Simulation summary

Compound & Symmetry & Theory & Result \\
\hline
Li2CdSiS4 & C2 & r²SCAN & average volume per atom 21.0 A^3/atom \\
normal spinel magnesium aluminate & - & evGW0 from r2SCAN & smallest direct gap from eigenvalue self-consistent GW0 9.10 eV \\
tetragonal BaGeN$_{2}$ & I-42d & HSE06+D3 & average volume per atom 15.1 A^3/atom \\
tetragonal Bi$_{2}$NiYb & P4/nmm & GGA-PBEsol & formation enthalpy -0.44 eV atom⁻¹ \\